Calculated properties

| compound | space group | theory | mean interband ε″ (800–2500 nm) |
|---|---|---|---|
| LaGeSb | Cmcm | r2SCAN+rVV10 | 24 |
| AgGa2SnSr | Imm2 | r2SCAN | 27 |
| Ag4La2MgSn3 | P-4m2 | r2SCAN | 30 |
| AgAuF | P3m1 | r2SCAN | 0.20 |
| CInY2 | R-3m | r2SCAN | 21 |
| Al2PdPt8 | C2/m | r2SCAN | 71 |
| NiAuS2 | P63/mmc | r2SCAN | 14 |
| Ba2InRh4Sn | P-3m1 | r2SCAN | 34 |
| C3Hf2Nb2 | C2/m | r2SCAN | 27 |
| Ag8Zn | I4/mmm | r2SCAN | 14 |
| Sn3SrZn4 | P4/mmm | r2SCAN | 37 |
| YRh3Ge2 | P63/mmc | r2SCAN | 24 |
| Sc6IrPt5 | Cmmm | r2SCAN | 11 |
| Ir4Nb4Ru5 | I4/m | r2SCAN | 69 |
| InPd2Zr2 | P42/mnm | r2SCAN | 36 |
| TiV5C3 | C2/m | r2SCAN | 35 |
| La2Pd4Sb3Zn | P-4m2 | r2SCAN | 28 |
| Ba2Bi2In3 | C2/m | r2SCAN+rVV10 | 20 |
| InNi4Sc5 | P4/mmm | r2SCAN | 18 |
| SeTe2Zr2 | P-3m1 | r2SCAN+rVV10 | 9.5 |
| SrTaRuAs2 | I-4m2 | r2SCAN | 18 |
| As3La2MgRh4 | P-4m2 | r2SCAN | 30 |
| Au6Cu5In | P2/m | r2SCAN | 20 |
| BiSnY2 | Cmcm | r2SCAN+rVV10 | 16 |